Computed values

MACE-MPA-0 (machine-learned potential) gives SrZnO2 (space group R-3m) (+2% biaxial strain in the (10-10) plane, other dimensions held) an energy relative to the unstrained cell of 7.749 meV/atom and a mean in-plane stress, positive in tension of 3.052 GPa.
HISS gives WCr₂PtC (space group P4/mmm) (+1% isotropic strain within the (001) plane) (remark: doubtful) an energy relative to the unstrained cell of 2.644 meV/atom and a mean in-plane stress, positive in tension of 4.356 GPa.
MACE-MPA-0+D3(BJ) (machine-learned potential) predicts that WMoSSe₃ (space group Pm) (uniaxial [010] strain of -0.8%) has an energy relative to the unstrained cell of 0.799 meV/atom and a uniaxial stress, positive in tension of -1.606 GPa.
PET-OMat-S (machine-learned potential) predicts that In₆N₂P₃Sb (space group Pm) (-0.5% isotropic strain within the (010) plane) has an energy relative to the unstrained cell of 0.429 meV/atom and a mean in-plane stress, positive in tension of -0.590 GPa.
DFT (PBEsol) gives In₂PAs (space group Pm) ((100) in-plane biaxial strain of +1.5%, no out-of-plane cell relaxation) an energy relative to the unstrained cell of 4.663 meV/atom and a mean in-plane stress, positive in tension of 1.855 GPa.
DFT (PBEsol) gives HfZrNi2Au (space group Cmmm) (+2% biaxial strain in the (001) plane, other dimensions held) an energy relative to the unstrained cell of 14.17 meV/atom and a mean in-plane stress, positive in tension of 7.043 GPa.
PET-OMAD-S (machine-learned potential) predicts that BeMg₃S₂Se₂ (space group R3m) (-1.5% isotropic strain within the (101̄0) plane) has an energy relative to the unstrained cell of 2.603 meV/atom and a mean in-plane stress, positive in tension of -1.275 GPa.
PET-MAD-S 1.6 (machine-learned potential) predicts that Mo₄IrRhCu₂ (space group P4/mmm) (-3% isotropic strain within the (001) plane) has an energy relative to the unstrained cell of 31.42 meV/atom and a mean in-plane stress, positive in tension of -13.15 GPa.
SevenNet-l3i5 (machine-learned potential) gives ScNbO₄ (space group Cmmm) (uniaxial [100] strain of +1.6%) an energy relative to the unstrained cell of 3.954 meV/atom and a uniaxial stress, positive in tension of 6.323 GPa.
Vashishta (force field) predicts that wurtzite InP (+2.25% [0001]/[11̄00] shear strain) has an energy relative to the unstrained cell of 1.170 meV/atom and a shear stress of 0.616 GPa.
PET-MAD-S 1.6 (machine-learned potential) gives LaZn₂GeC (space group Cmcm) (-0.8% isotropic strain within the (001) plane) an energy relative to the unstrained cell of 0.956 meV/atom and a mean in-plane stress, positive in tension of -1.101 GPa.
PET-OMat-S (machine-learned potential) gives Li₂MoF₆ (space group P312) (-1.5% isotropic strain within the (0001) plane) an energy relative to the unstrained cell of 1.520 meV/atom and a mean in-plane stress, positive in tension of -1.398 GPa.
DFT (PBEsol) gives Sn3S (space group Pmm2) (+3% biaxial strain in the (001) plane) an energy relative to the unstrained cell of 13.75 meV/atom and a mean in-plane stress, positive in tension of 2.763 GPa.
SevenNet-l3i5 (machine-learned potential) predicts that PtNiSi₂ (space group Pm) (-1.6% isotropic strain within the (001) plane) has an energy relative to the unstrained cell of 4.025 meV/atom and a mean in-plane stress, positive in tension of -2.959 GPa.
PET-OMAD-S (machine-learned potential) predicts that TiRuAl₅ (space group P4/mmm) ((001) in-plane biaxial strain of -3%, no out-of-plane cell relaxation) has an energy relative to the unstrained cell of 23.93 meV/atom and a mean in-plane stress, positive in tension of -8.662 GPa.
non-SCC DFTB (tight binding) predicts that keatite (SiO₂) (uniaxial [001] strain of -0.75%) has an energy relative to the unstrained cell of 0.024 meV/atom and a uniaxial stress, positive in tension of -0.033 GPa.